Computed values

amorphous InGaO_x (In/Ga = 3/1), O atom (neighbours In at 2.17 Å (which has 5 O), In at 2.19 Å (5 O), In at 2.26 Å (4 O), In at 2.32 Å (5 O); 2.41 Å from the defect) at an O vacancy (charge 0; the missing O was bonded to 3 In; nearest metals In at 1.6 Å, In at 1.8 Å, In at 2.3 Å, Ga at 3.6 Å and In at 3.8 Å), 1 eV broadening, energy scale calibrated to ZnO's measured peak; r2SCAN with half a core hole (remark: not checked against measurements; a learned potential made the glass); O K-edge σ_abs at peak 1 of 5: 1.39 Mb; X-ray absorption cross-section σ at the 2nd of 5 O K-edge peaks: 0.93 Mb; absolute height of the 3rd of 5 oxygen K-edge absorption peaks: 0.80 Mb; O K-edge NEXAFS peak height (absolute cross section, 4th of 5 peaks): 0.44 Mb; O K-edge NEXAFS peak height (absolute cross section, 5th of 5 peaks): 0.42 Mb
α-cristobalite SiO2(101) with a single-silanol surface concentration of 4.9 × 10¹⁴ cm⁻², reaction O-SiHMe2* + NH3 → O-SiMe2(NH2)* + H2 (co-reactant's ligand exchange; following O-H* + SiH2Me2 → O-SiHMe2* + H2; the grafted Si is bonded to one O of the surface), 1.63 nm² cell; HSE06-D3(BJ)//r2SCAN+rVV10; theoretical E_LUMO − E_HOMO of the thin slab before the step (surface states counted): 7.05 eV; highest occupied level of the slab relative to the vacuum level before the reaction: -8.27 eV; pre-reaction slab LUMO (vs. vacuum): -1.22 eV; theoretical band gap E_g of the thin slab with surface states at the transition-state geometry: 5.21 eV; theoretical thin-slab E_g including surface states after reaction and desorption of any gaseous byproduct: 6.60 eV; post-reaction HOMO level of the slab relative to E_vac (any gaseous by-product removed): -7.61 eV
ferroelectric Pca2_1 HfO2(001) film sandwiched between Ti-terminated TiN(111) electrodes under short-circuit conditions, 8 cation planes thick, rock-salt TiN strained to fit the film, abrupt single-domain model, polarization counted from cubic fluorite, with 1/2 O added for each outermost cation at its top interface, polarized toward the top interface, at the interface that the polarization points toward; r2SCAN+rVV10 (remark: not checked against measurements; the film reconstructed here); distance along the interface normal from the film's last cations to the 1st electrode layer: 2.71 angstrom; buckling of the first electrode layer: 0.15 angstrom; Bader charge per unit area of the electrode half nearer the interface: 8.67 e/nm²; mean Bader charge on the outermost oxygen atoms of the film: -1.40 e; max. height of film O above the film's terminating cation layer: 1.53 angstrom
polar orthorhombic hafnia (Pca21), nitrogen-nitrogen pair (N_{O}–N_{O}), charge +3, spin 1/2, on the O site with 3 Hf at a mean 2.10 Å and the O site with 4 Hf at a mean 2.18 Å, about C1 symmetry, nucleus: N with 1 N at 1.17 Å and 3 Hf at 2.24 to 2.70 Å, part of the defect and with the most spin; DD-PBE0 on HSE06 geometries (remark: the electron may be partly the host's own); a_iso(¹⁴N): 8.44 MHz; axial part b of the ¹⁴N hyperfine interaction (A∥ = a_iso + 2b): 25.1 MHz; ¹⁴N nuclear quadrupole coupling constant: 3.59 MHz; spin density integrated over the atom's Voronoi cell: 0.464 electrons
(CH3)2NNH2(ads) on Cl-precovered Ru(0001) with an Cl areal density of 5.9 × 10^14 cm⁻², 1.02 nm² cell; RPBE//rev-vdW-DF2 (remark: the same calculation in rev-vdW-DF2 missed its lab check on clean surfaces); chemisorption or physisorption energy (negative if bound): -0.25 eV; change in E_ads with respect to the pristine surface (positive = less strongly bound): 0.24 eV
bare (0001)-oriented cobalt surface, C atom (in C4O4W; bonded to O and W; one of 3 alike) of the adsorbed product of the step W(CO)5* → W(CO)4* + CO* (earlier: W(CO)6 dissociates at its bond to CO), coverage 1.19 per nm²; r2SCAN on r2SCAN+rVV10 geometries (remark: the product may have lower forms); ground-state partial charge on C from Bader analysis: 0.90 e; atoms-in-molecules (AIM) charge on C with the core vacancy present and its charge counted: 0.25 e; number of electrons gained by the adsorbate on core-hole formation from Bader analysis, which overestimates the charge transfer: 0.92; full span of initial-state C 1s XPS shifts within the set of like atoms (highest − lowest): 0.14 eV
rock-salt lead selenide (Fm-3m), iodine incorporated on the selenium sublattice (I_{Se}); r2SCAN+rVV10 with HSE06 band edges (remark: a further charge may be stable; this method missed its lab check); upper limit of the stable charge-state range: 1 e; lowest thermodynamically stable charge state: 0.00 e
HfN (Fm-3m), free-standing 2.93 nm thick (100) film, 13 atomic layers; PBEsol on rescaled r2SCAN geometries (remark: this method missed its lab check on elements' work functions); electron work function: 2.36 eV
thermal ALD of Ni on Ni(111) from Ni(CO)4, then H2O, doses: 10 Pa for 2 s then 100 Pa for 10 s, with 5 s purges; a mean-field microkinetic model on RPBE//rev-vdW-DF2 (worse than guessing on published processes) (remark: this model missed its lab check; the model has no sink for the precursor's carbon, so any that stays limits growth; unlimited, CVD-like growth from an endless supply of gas); net growth per cycle (GPC) of Ni at 100 °C: 740 atoms/nm²; net growth per cycle (GPC) of Ni at 200 °C: 80000 atoms/nm²; net growth per cycle (GPC) of Ni at 300 °C: 170000 atoms/nm²; net growth per cycle (GPC) of Ni at 400 °C: 160000 atoms/nm²
adsorbed CoCl on Si-terminated CoSi2(111) carrying 6.3 pre-adsorbed I per nm², 1.12 nm² cell; rev-vdW-DF2 (remark: the layer has a lower arrangement that the search missed); net atoms-in-molecules (AIM) charge of the adsorbate: -0.67 e; change in surface work function after adsorption: 0.30 eV; maximum harmonic vibrational wavenumber of the adsorbate: 277 1/cm
rutile titanium dioxide, iridium incorporated on the titanium sublattice (Ir_{Ti}), net spin 0 μB at charge -1 and 1 μB at charge -2; HSE06 (remark: depends on the cell's size; from an extrapolated curve; such barriers missed their lab check, and real ones can be far lower); height of the crossing point above the initial-state minimum in the configuration coordinate diagram, electron capture at q = -1: 0.07 eV; Marcus-theory energy barrier to electron capture, initial charge -1: 0.07 eV
amorphous InZnO_x (In/Zn = 1/5), O atom (bonded to 1 In and 3 Zn; 2.96 Å from the defect) at an O vacancy holding one H (charge -1; as H on metal; the missing O was bonded to 1 In and 3 Zn; nearest metals Zn at 1.9 Å, Zn at 2.0 Å, Zn at 2.1 Å, In at 2.6 Å and Zn at 3.1 Å); HSE06 on r2SCAN geometries (remark: such values missed their lab check; a learned potential made the glass; metals trap two of the electrons, and in HSE06 such forms are almost never as stable as charge +1); ¹⁷O C_Q: 2.68 MHz
vacuum-separated HfO2 (001) slab containing 6 cation planes and constructed from the antipolar orthorhombic structure (space group Pbca), indexed on a 10.0 × 5.2 × 5.0 Å cell, bare, doped with 1 Si for Hf per 52 Å² cell, dopants in the middle layers; r2SCAN+rVV10 (remark: not checked against measurements); mean effective coordination number (ECoN) of Si: 4.0; average bond length d_avg at the Si site: 1.672 angstrom; mean Bader charge q_B of silicon: 3.18 e; average bond vector change in regions remote from the dopants: 0.03 angstrom
tetragonal rutile tin dioxide, nickel interstitial (Ni_{i}), charge +2, 2 unpaired electrons; r2SCAN + T-matrix (remark: not checked against measurements; the defect's scattering is probably a little low; a charged defect's resonance can depend on the cell's size; leaves out scattering by the defect's spin or reorientation); lowest resonant phonon-scattering frequency, sharp or broad, from the scattering phase shifts: 3.1 THz
clean (100) surface of germanium with p(2×2) ordering of buckled dimers, Ta atom (in C8H24N4Ta; bonded to 4 N, and to Ge of the surface) of reacted Ta(NMe2)5 (split into C8H24N4Ta (on Ge) and C2H6N (on Ge)), coverage 0.78 per nm²; PBEsol ΔSCF on r2SCAN+rVV10 geometries (remark: not checked against measurements; other products may be lower; less sure, as electrons probably drifted into a level that the hole pulls down; less sure for a transition metal in a compound); chemical shift of the Ta 4f7/2 binding energy relative to Ta bonded to 5 N in gaseous Ta(NMe2)5: -0.01 eV
Ru2Al3 (I4/mmm), randomly located carbon interstitial defects (C_i), 6.0 per 100 lattice sites; LDA on PBEsol geometries; electronic density of states at the Fermi energy, N(E_F): 0.31 states/(eV atom)
the reaction cyclo[C(CH3)(SiI)CHCHCHCH]* → cyclo[C(CH3)(Si)CHCHCHCH]* + I* on Si-terminated ZrSi2(021) (axes c < a < b); rev-vdW-DF2 (remark: this method missed its lab check); E_a from the adsorbed reactant: 0.22 eV
amorphous In-Ga-Zn-O (In:Ga:Zn = 5:1:6), O atom (bonded to 1 In, 1 Ga and 1 Zn; 3.04 Å from the defect) at interstitial H (charge +1; as a hydroxyl; nearest metals Zn at 2.4 Å, Ga at 2.6 Å, Zn at 2.6 Å, Zn at 2.7 Å and In at 2.8 Å); LAK on r2SCAN geometries (remark: such values missed their lab check; a learned potential made the glass); ¹⁷O C_Q: 4.60 MHz
hydroxylated w-ZnO(0001) with a bridging OH coverage of 5.6 nm⁻², N atom (bonded to 2 C, and to Zn of the surface) of intact adsorbed pyridine, coverage 0.92 per nm²; HSE06 ΔSCF on r2SCAN+rVV10 geometries (remark: the slab has an unscreened polarization field; the slab's own field lowers the top's lines by roughly 0.2 eV against the substrate's; a bond of the surface opens; less sure, as electrons probably drifted into a level that the hole pulls down); E_B(N 1s) (adsorbate-free surface E_vac = 0, calibrated to one experimental line): 403.77 eV
reaction HI* → H* + I* on Ir(111) precovered with 1.9 (Cp) per nm², 1.61 nm² cell; rev-vdW-DF2 (remark: this method missed its lab check on clean surfaces' barriers; the layer rearranges into a lower form than its reference; the layer has a lower arrangement that the search missed; counts from the reactant's rearranged layer; the top may be too high, as its layer is in a higher form than the reactant's; the saddle is mainly another motion than the bond's breaking); E_a from the adsorbed reactant: 0.18 eV
solid Zn(hfa)2, molecular crystal, space group C2/c, 4 formula units per primitive cell, an ordered model of a disordered crystal; rev-vdW-DF2 (remark: this method missed its lab check on differences between like compounds; melting and decomposition are ignored; this method overstates metal-organics' vapor pressures, on average over tenfold; this functional's sublimation energies depend on the pseudopotentials); log10 vapour pressure (Pa) at 25 °C: -0.2; log10 vapour pressure (Pa) at 75 °C: 2.4
Sc-doped polar orthorhombic ZrO2 (Pca2₁) with Sc on 12.5% of cation sites and charge-compensating vacancies on 3.12% of O sites, (001) film at -2% biaxial strain, one quasi-random Zr28Sc4O62 cell, uniform polarization reversal through the tetragonal structure; r2SCAN+rVV10 (remark: not checked against measurements; the polar phase is strongly distorted; the path passes a structure below both polar states); barrier height for polarization switching: 8.2 meV per formula unit
amorphous InZnO_x (In/Zn = 1/3), O atom (bonded to 1 In and 3 Zn; 3.99 Å from the defect) at an O vacancy with one H 3.4 Å away (charge -1; as H on metal; the missing O was bonded to 3 In and 1 Zn; the metals nearest to the vacant site are In at 1.7 Å, Zn at 2.0 Å, Zn at 2.2 Å, Zn at 2.7 Å and Zn at 3.0 Å); r2SCAN (remark: such values missed their lab check; a learned potential made the glass; it may ionize in a larger cell; metals trap two of the electrons, and in HSE06 such forms are almost never as stable as charge +1; the sign means little, as η is near 1); ¹⁷O C_Q: -1.26 MHz; asymmetry parameter of the nuclear quadrupole interaction: 0.98
amorphous GaZnO_x (Ga/Zn = 1/2), Ga atom (bonded to 4 O; 3.98 Å from the defect) at an O vacancy (charge 0; the missing O was bonded to 4 Zn; nearest metals Zn at 1.4 Å, Zn at 1.4 Å, Zn at 1.7 Å, Zn at 3.1 Å and Zn at 3.4 Å); HSE06 on r2SCAN geometries (remark: such values missed their lab check; a learned potential made the glass); ⁷¹Ga NMR quadrupolar coupling parameter C_Q: -12.3 MHz
alpha-quartz GeO2 (P3121), Al on Ge's site next to Si on Ge's site, charge 0, spin 1/2, about C1 symmetry, nucleus: Ge with 4 O at 1.72 to 1.75 Å, 3.96 Å from the atom with the most spin; r2SCAN on HSE06 geometries (remark: HSE06, which gave the structure, may spread the hole too far; the isotropic part lacks core polarization); isotropic hyperfine coupling A_iso of the ⁷³Ge nucleus: 5.95 MHz; anisotropic ⁷³Ge hyperfine coupling constant b (A∥ = a + 2b): -0.07 MHz
baddeleyite (zirconium dioxide), iridium incorporated on the zirconium sublattice (Ir_{Zr}), charge -2, spin 1/2, about C1 symmetry, nucleus: O with 3 Zr at 2.05 to 2.14 Å, 3.11 Å from the atom with the most spin; HSE06 (remark: this charge is never the stable one); ¹⁷O A_iso: -2.88 MHz; anisotropic part b of the ¹⁷O hyperfine interaction (A∥ = a_iso + 2b): -0.87 MHz; eQV_zz/h at the ¹⁷O nucleus: -0.71 MHz; nuclear quadrupole coupling asymmetry η: 0.78; spin density integrated over the atom's Voronoi cell: 0.005 electrons; p-projected spin magnetization within the atom's PAW sphere: 0.003 electrons
Si on C's site near the interface of nitrided SiO2 on the polar faces of 4H-SiC, 3.8 Å into the 4H-SiC from interface 1, the Si face, (0001), of 4H-SiC against nitrided SiO2, at a site bonded to 4 Si; HSE06 (remark: one site in one model; this method missed its lab check); Hubbard U of the defect level, U_eff, with q = +1 as the middle charge state: 0.57 eV
amorphous In-Ga oxide (In:Ga = 1:2), O atom (bonded to 1 In and 3 Ga; 3.62 Å from the defect) at an O vacancy holding one H (charge -1; as H on metal; the missing O was bonded to 2 Ga; nearest metals Ga at 1.4 Å, Ga at 1.7 Å, Ga at 2.6 Å, In at 2.9 Å and In at 3.5 Å); LAK on r2SCAN geometries (remark: such values missed their lab check; a learned potential made the glass; metals trap two of the electrons, and in HSE06 such forms are almost never as stable as charge +1); ¹⁷O C_Q: 2.20 MHz
BSG oxide with a 4:15 B-to-Si atomic ratio (simulation cell Si30B8O72), one H2O molecule, at one cell's lowest site, centred 2.04 Å from the nearest atom of the undisturbed glass, closest contact O to B 1.63 Å; PBE0-D3(BJ) on r2SCAN+rVV10 geometries (remark: not checked against measurements; the glass is a bond-switching model); E(host + dissolved gas) − E(host) − E(free gas): -0.76 eV
Si vacancy defect near the (001) Si/HfO2 interface, 8.5 Å into the Si from interface 2, the lower (001) face of Si against HfO2, at a site bonded to 4 Si; HSE06 (remark: one site in one model; this method missed its lab check); Fermi contact coupling of 29Si at the atom carrying the most spin, charge state +1: -267.7 MHz
4H-SiC (P63mc), S on C's site next to interstitial N, on the hexagonal site of C, net spin 1 μB at charge 0 and 0 μB at charge -1, in a metastable form at charge 0; HSE06 (remark: one charge is never the lowest (negative U)); (0/−) level relative to the valence band maximum: 1.50 eV; (0/−) level's depth below the conduction band minimum: 1.64 eV
the reactant complex of the gas-phase ligand exchange Cu(acac)2 + BCl3 → Cu(acac)Cl + BCl2OC(CH3)(CHC(CH3)(O)), doublet; acac: acetylacetonate; ωB97M-V//ωB97X-D3(BJ) (remark: not checked against measurements); enthalpy minus the summed enthalpies of the isolated reactants, all at 298 K: -73.5 kJ mol⁻¹